DFT results

Crystal, Symmetry, Method, Result
ZnSnSiO5, "C2/c, #15", r²SCAN, density 4.880 g/cm³; mean distance to the nearest neighbour 1.738 Å; lattice constant a 7.504 Å; lattice constant b 8.198 Å; lattice constant c 7.387 Å; β of the conventional cell 118.9 °
ZrNiIr, Imma, r²SCAN, density 12.41 g/cm³; mean distance to the nearest neighbour 2.619 Å; lattice constant a 4.864 Å; lattice constant b 5.298 Å; lattice constant c 7.108 Å; mean distance from Ni to its 6 nearest neighbours 2.496 Å
InGaV2O8, P2, HSE, density 5.565 g/cm³; mean distance to the nearest neighbour 1.807 Å; mean distance from In to its 6 nearest neighbours 2.151 Å; mean distance from Ga to its 6 nearest neighbours 2.037 Å
In6Ga2As4Sb3P, "Fmm2, #42", r²SCAN, density 5.455 g/cm³; mean distance to the nearest neighbour 2.605 Å; lattice constant a 8.667 Å; lattice constant b 8.705 Å; lattice constant c 24.60 Å; mean distance from Sb to its 4 nearest neighbours 2.746 Å
Bi4S2TeSeCl4, "Cm, #8", HSE06+D3, density 5.657 g/cm³; mean distance to the nearest neighbour 2.824 Å; lattice constant a 26.18 Å; lattice constant b 4.098 Å; lattice constant c 7.096 Å; β of the conventional cell 105.7 °
Sc4Co5RhSn4, "Pm, #6", r²SCAN, density 7.538 g/cm³; mean distance to the nearest neighbour 2.621 Å; lattice constant a 7.483 Å; lattice constant b 4.356 Å; lattice constant c 7.550 Å; β of the conventional cell 109.6 °
Bi2S2Te, "Fmmm, #69", r²SCAN, density 7.253 g/cm³; mean distance to the nearest neighbour 2.935 Å; mean distance from S to its 4 nearest neighbours 2.738 Å
KInBr3, "R3, #146", HSE, density 3.478 g/cm³; mean distance to the nearest neighbour 2.874 Å; lattice constant a 7.974 Å; lattice constant c 20.47 Å; mean distance from Br to its 4 nearest neighbours 3.183 Å
MoCu3RuNi3, Pmm2, r²SCAN, density 9.770 g/cm³; mean distance to the nearest neighbour 2.489 Å; lattice constant a 2.524 Å; lattice constant b 8.355 Å; lattice constant c 4.544 Å; mean distance from Ru to its 12 nearest neighbours 2.567 Å
Ta8Ga2AlGeC4, "Imm2, #44", r²SCAN, density 12.68 g/cm³; mean distance to the nearest neighbour 2.331 Å; lattice constant a 3.125 Å; lattice constant b 26.98 Å; lattice constant c 5.389 Å; mean distance from Al to its 12 nearest neighbours 2.958 Å
VMnNiGa, "F-43m, #216", r²SCAN, density 8.237 g/cm³; mean distance to the nearest neighbour 2.485 Å; mean distance from Mn to its 8 nearest neighbours 2.485 Å; mean distance from Ni to its 8 nearest neighbours 2.485 Å
W4AlIn3O16, "P-1, #2", r²SCAN, density 8.091 g/cm³; mean distance to the nearest neighbour 1.967 Å; lattice constant a 6.325 Å; lattice constant b 7.342 Å; lattice constant c 7.355 Å; mean distance from Al to its 6 nearest neighbours 1.990 Å
Pd4Bi4Te3Se, "R3, #146", r²SCAN, density 9.617 g/cm³; mean distance to the nearest neighbour 2.748 Å; lattice constant a 9.437 Å; lattice constant c 11.57 Å; mean distance from Se to its 4 nearest neighbours 2.743 Å; mean distance from Te to its 4 nearest neighbours 2.800 Å
Nb2Fe3Al, "P6_3/mmc, #194", r²SCAN, density 7.634 g/cm³; mean distance to the nearest neighbour 2.543 Å; lattice constant a 4.864 Å; lattice constant c 8.075 Å; mean distance from Fe to its 12 nearest neighbours 2.657 Å
Sr2AgAuBi2, "P-4m2, #115", r²SCAN, density 8.164 g/cm³; mean distance to the nearest neighbour 3.080 Å; mean distance from Au to its 8 nearest neighbours 3.089 Å; mean distance from Ag to its 8 nearest neighbours 3.103 Å
Mo4S2Te5Se, "Pm, #6", r2SCAN+rVV10, density 6.944 g/cm³; mean distance to the nearest neighbour 2.546 Å; lattice constant a 5.885 Å; lattice constant b 3.413 Å; lattice constant c 13.87 Å; β of the conventional cell 91.51 °
Ba4SrCa3Te8, "R-3m, #166", r²SCAN, density 4.761 g/cm³; mean distance to the nearest neighbour 3.330 Å; lattice constant a 9.563 Å; lattice constant c 23.49 Å; mean distance from Sr to its 6 nearest neighbours 3.330 Å; mean distance from Ca to its 6 nearest neighbours 3.274 Å
ordered YSn1.5Si0.5, "C222_1, #20", GGA-PBEsol, density 6.127 g/cm³; mean distance to the nearest neighbour 2.794 Å; lattice constant a 5.763 Å; lattice constant b 18.20 Å; lattice constant c 5.810 Å; mean distance from Si to its 3 nearest neighbours 2.671 Å
TaW4Al6, Amm2, r²SCAN, density 10.61 g/cm³; mean distance to the nearest neighbour 2.602 Å; lattice constant a 2.715 Å; lattice constant b 4.418 Å; lattice constant c 28.14 Å; mean distance from Ta to its 13 nearest neighbours 2.868 Å
ordered Hf0.5Zr0.5Se3, "P-1, #2", HSE06+D3, density 6.438 g/cm³; mean distance to the nearest neighbour 2.519 Å; lattice constant a 6.549 Å; lattice constant b 6.550 Å; lattice constant c 10.33 Å; mean distance from Hf to its 8 nearest neighbours 2.746 Å
Ba3SiGe2O9, "R-3m, #166", r²SCAN, density 6.325 g/cm³; mean distance to the nearest neighbour 2.042 Å; lattice constant a 5.666 Å; lattice constant c 20.66 Å; mean distance from Si to its 6 nearest neighbours 1.807 Å; mean distance from Ge to its 6 nearest neighbours 1.920 Å
Co3CuSn6, "P3m1, #156", r²SCAN, density 8.407 g/cm³; mean distance to the nearest neighbour 2.569 Å; lattice constant a 4.146 Å; lattice constant c 12.64 Å; mean distance from Cu to its 8 nearest neighbours 2.737 Å; mean distance from Co to its 8 nearest neighbours 2.623 Å
BiSb3O2S4, Cm, r²SCAN, density 5.532 g/cm³; mean distance to the nearest neighbour 2.344 Å; lattice constant a 16.01 Å; lattice constant b 3.806 Å; lattice constant c 7.303 Å; β of the conventional cell 97.77 °
FeGa4In, "I4/mcm, #140", r²SCAN, density 7.049 g/cm³; mean distance to the nearest neighbour 2.614 Å; lattice constant a 6.379 Å; lattice constant c 10.41 Å; mean distance from In to its 2 nearest neighbours 2.602 Å
BaPbSr2Hf2S8, "Amm2, #38", HSE, density 5.116 g/cm³; mean distance to the nearest neighbour 2.599 Å; lattice constant a 6.945 Å; lattice constant b 6.947 Å; lattice constant c 15.25 Å; mean distance from Ba to its 9 nearest neighbours 3.334 Å
In2AlGa2As4Bi, C2221, r²SCAN, density 5.610 g/cm³; mean distance to the nearest neighbour 2.544 Å; lattice constant a 5.976 Å; lattice constant b 30.02 Å; lattice constant c 5.972 Å; mean distance from Al to its 4 nearest neighbours 2.593 Å
PuPd2, "Fd-3m, #227", GGA-PBEsol, density 13.97 g/cm³; mean distance to the nearest neighbour 2.832 Å; lattice constant a 7.574 Å; mean distance from Pd to its 6 nearest neighbours 2.678 Å
Cs2K4IBr5, "Cmmm, #65", r²SCAN, density 3.030 g/cm³; mean distance to the nearest neighbour 3.335 Å; lattice constant a 7.089 Å; lattice constant b 20.69 Å; lattice constant c 7.089 Å; mean distance from Br to its 6 nearest neighbours 3.504 Å
Cd3Zn2Te4Se, "Cm, #8", HSE, density 5.606 g/cm³; mean distance to the nearest neighbour 2.670 Å; lattice constant a 14.73 Å; lattice constant b 4.449 Å; lattice constant c 10.97 Å; β of the conventional cell 119.4 °
Li2FeCoO4, Imm2, GGA-PBEsol, density 4.905 g/cm³; mean distance to the nearest neighbour 1.959 Å; lattice constant a 2.776 Å; lattice constant b 19.10 Å; lattice constant c 4.920 Å; mean distance from Co to its 6 nearest neighbours 1.909 Å
LiGaSeS, I212121, HSE, density 3.606 g/cm³; mean distance to the nearest neighbour 2.362 Å; lattice constant a 5.649 Å; lattice constant b 5.781 Å; lattice constant c 10.59 Å; mean distance from S to its 4 nearest neighbours 2.373 Å
Sn5Ge3Te4, Cm, rVV10, density 5.318 g/cm³; mean distance to the nearest neighbour 2.747 Å; lattice constant a 9.201 Å; lattice constant b 8.802 Å; lattice constant c 10.45 Å; β of the conventional cell 102.7 °